Formula  Symmetry  Theory  Remark  Result
RbF(100) grown on SiS2(010)  -  r²SCAN+rVV10  -  ideal work of separation (W_sep) 0.163 J m-2; minimum interfacial distance 3.55 Å; potential step due to the interface dipole -0.394 eV
Al3Sc(111) deposited on rhombohedral trifluoride-structured AlF3(01−12)  -  r²SCAN+rVV10  this method failed a lab check: a work of adhesion's change between two substrates  separation work 0.580 J m-2; work of adhesion (capped at twice the metal surface energy) 0.579 J m-2; wetting angle θ 128 deg
bilayer with TiNBr on top of WSeS  -  r²SCAN+rVV10 with HSE06 band edges  -  conduction-band edge of TiNBr above that of WSeS -1.34 eV
Co2Si(101) grown on Sr2Sn(001)  -  r²SCAN+rVV10  this method failed a lab check: work of separation  ideal work of separation (W_sep) 2.16 J m-2
KBr(100)/Cu3PSe4(110) heterojunction  -  r²SCAN+rVV10 with HSE06 band edges  -  valence-band edge of KBr above that of Cu3PSe4 -1.52 eV; conduction-band edge of KBr above that of Cu3PSe4 2.93 eV
AlPO4(0001)/SiO2(101) (I-42d) heterojunction  -  r²SCAN+rVV10 with HSE06 band edges  -  conduction-band edge of AlPO4 above that of SiO2 0.0145 eV
V(100)/Ge(100) interface  -  r²SCAN+rVV10 with HSE06 band edges  this method failed a lab check: a barrier's change between two metals on one substrate  electron injection barrier 0.712 eV; hole injection barrier -0.0415 eV
SrAlSiN3  Cc  DFT-r2SCAN  -  cell volume per atom 12 Å3/atom